DFT results

crystal  case  method  C$_Q$(³⁵Cl) [MHz]  EFG asymmetry parameter η  integrated spin magnetization in the atom's Voronoi volume [electrons]  local s-channel spin population (PAW-sphere projection) [electrons]  atomic p spin population ρ$_p$ (PAW sphere) [electrons]  atomic d spin population ρ$_d$ (PAW sphere) [electrons]
4H-SiC  Cl$_{C}$-Al$_{Si}$, 4H polytype, charge -1, spin 1/2, on the hexagonal site of C and the quasi-cubic site of Si, about C1 symmetry, nucleus: Cl with 2 Si at 2.17 to 2.47 Å and 1 Al at 2.25 Å, part of the defect, 2.47 Å from the atom with the most spin  hybrid DFT (HSE06)  -17.3  0.74  0.018  0.004  0.009  0.002